Calculated properties

amorphous InGaZnO4 of low density (4.75 g/cm³), Zn atom (bonded to 4 O; 2.57 Å from the defect) at an O vacancy holding two H (charge +2; as one H on metal and a hydroxyl; the missing O was bonded to 1 In and 3 Zn; nearest metals Zn at 1.9 Å, In at 1.9 Å, Zn at 2.0 Å, Zn at 3.1 Å and Zn at 3.2 Å); r2SCAN (remark: such values missed their lab check; a learned potential made the glass); ⁶⁷Zn quadrupole coupling C_Q (eQV_zz/h): 20.6 MHz; quadrupolar asymmetry parameter ηQ: 0.47
gas-phase reaction (CH3)2NNH2 → CH3NCH2 + NH3; transition-state theory on r2SCAN-D4//PBE0-D3(BJ) with Lindemann falloff (remark: the same calculation in ωB97M-V missed its lab check on main-group rates); log10 of the first-order rate constant in s⁻¹ at 300 °C under 100 Pa of N2: -12.9
sublimation 1/3 Zn3(C6H12NO)3(Me)3(s) → ZnC7H15NO(g) (C6H12NO has SMILES CC([O-])=NC(C)(C)C), crystalline molecular solid, P-1 symmetry, primitive-cell Z = 2; r2SCAN+rVV10//rev-vdW-DF2 (remark: the same calculation in rev-vdW-DF2 missed its lab check on differences between like compounds); sublimation energy excluding zero-point and thermal contributions: 129.3 kJ mol⁻¹; ΔH_sub(298 K) estimated as ΔE_static − 2RT: 124.4 kJ mol⁻¹
amorphous indium zinc oxide with an atomic In:Zn ratio of 1:3, Zn atom (bonded to 5 O at 1.97 to 2.44 Å), undefected host, quenched structure no. 2; r2SCAN with semicore states (remark: such values missed their lab check; a learned potential made the glass); ⁶⁷Zn quadrupole coupling C_Q (eQV_zz/h): 10.4 MHz